compound	space group	case	theory	result
copper	Fm-3m	suspended 1.15 nm diameter [110]-oriented nanowire, 23 atoms per unit cell	r²SCAN	share of the bulk's bonds lost in the ideal cut (bonds of up to 3.03 Å) 20 %; share of undercoordinated atoms in the ideal cut 61 %
rhodium silicide	P213	suspended 0.64 nm diameter [111]-oriented nanowire, 20 atoms per unit cell, composition Rh10Si10	r²SCAN	share of the bulk's bonds lost in the ideal cut (bonds of up to 2.98 Å) 39 %; share of undercoordinated atoms in the ideal cut 90 %
AlPt	P213	suspended 0.48 nm diameter [100]-oriented nanowire, 6 atoms per unit cell, composition Al3Pt3	r²SCAN	share of the bulk's bonds lost in the ideal cut (bonds of up to 3.12 Å) 56 %; share of undercoordinated atoms in the ideal cut 100 %
rhodium aluminide	Pm-3m	suspended 0.96 nm diameter [111]-oriented nanowire, 28 atoms per unit cell, composition Al14Rh14	r²SCAN	share of the bulk's bonds lost in the ideal cut (bonds of up to 3.09 Å) 27 %; share of undercoordinated atoms in the ideal cut 71 %